Calculated properties

Crystal; System; Theory; Remark; ¹⁷O C_Q [MHz]; η (EFG)
amorphous In-Ga-Zn oxide (In:Ga:Zn = 3:2:1); "O atom (bonded to 2 In and 1 Ga; 2.99 Å from the defect) at interstitial H (charge -1; as a hydroxyl; nearest metals Ga at 2.3 Å, In at 2.5 Å, Ga at 2.5 Å, In at 2.6 Å and In at 2.9 Å)"; r2SCAN meta-GGA; "such values missed their lab check; a learned potential made the glass; metals trap two of the electrons, and in HSE06 such forms are almost never as stable as charge +1; includes a lasting rearrangement of the glass"; 2.60; 0.22